compound  space group  case  theory  remark  workfunction [eV]
In$_4$MgSr$_5$  -  (110)-oriented film, ~9 Å thick  DFT (PBEsol)  -  3.2
Al$_2$MnCr  -  (110)-oriented film, t ≈ 10 Å, outermost Al atoms replaced with In  DFT (r2SCAN)  doubtful  3.9
NbNi8  -  (100) film, about 11 Å thick ({110} on the underlying cubic axes)  DFT (PBEsol)  -  4.9
Mo$_8$Ti  C2/m  (010) slab, film thickness 4.4 Å  N12  -  4.1
NbPd4  I4/m  (100) surface, 15.6 Å film  DFT (PBEsol)  -  4.6
Pt3Ni  I4/mmm  (100) surface, 5.7 Å film  DFT (r2SCAN)  doubtful  5.5
ReTaSi  P$\bar{6}$2m  (10$\bar{1}$0) slab, film thickness 17.8 Å  DFT (r2SCAN)  -  4.6
PdAu2Sn4  C2/m  (110) surface, 11.7 Å film  DFT (PBEsol)  doubtful: this method may have relaxed the cell to another structure than the given one  4.4
ZrScTe  P4/nmm  (101) slab, film thickness 10.9 Å  mBEEF  -  3.2
Pt$_4$Mo$_5$  I4/mmm  (110) slab, film thickness 5.9 Å  hybrid DFT (HSE06)  -  4.4
Ru$_7$Nb$_6$Ta  C2/m  (100) slab, film thickness 9.2 Å  BEEF-vdW  -  4.3
Rh$_3$Ta  -  (111)-oriented film, t ≈ 11 Å, outermost Rh atoms replaced with Zn  hybrid DFT (HSE06)  -  4.7